DFT results

Ir(111)-(2×2) with 0.25 ML of O in fcc sites, surface Ir atom (bonded to 9 Ir, and to Cl of the adsorbate; 1.2 Å below the adsorbate-free surface's top heavy atom; one of 2 alike) beside intact adsorbed InCl3, surface coverage 0.98 nm⁻²
functional: r²SCAN ΔSCF on r²SCAN+rVV10 geometries
remark: its lab check passed, but had no case like this; partly dissociated, with a bond stretched by over 18%
Ir 4f7/2 binding energy (referenced to the Fermi level, calibrated to one measured line): 60.48 eV
Ir 4f7/2 chemical shift referenced to the substrate's own Ir 4f7/2 line: -0.33 eV
initial-state contribution to the Ir 4f7/2 core-level shift relative to the substrate peak: -0.40 eV
final-state contribution to the Ir 4f7/2 core-level shift relative to the substrate peak: 0.07 eV